DFT results

With HISS, we obtain for a (100) slab of V2Mo5 [No. 12] (d_slab = 9.6 Å) (remark: doubtful: it includes the strain energy of another functional's geometry) a surface energy σ of 3.76 J m⁻².
Calculations on the (10-11) surface of hexagonal ZrO [P-62m] (5.2 Å film) with MACE-MPA-0 (machine-learned potential) yield a surface energy σ of 0.99 J m⁻².
Calculations on a (010) slab of Y6CuSe3S2 [No. 12] (d_slab = 5.9 Å) with HISS (remark: doubtful: it includes the strain energy of another functional's geometry) yield a surface energy σ of 1.04 J m⁻².
Calculations on the (100) surface of CaCu2Zn2 [I4/mmm] (6.2 Å film) with HSEsol (remark: doubtful: it includes the strain energy of another functional's geometry) yield a surface energy σ of 1.00 J m⁻².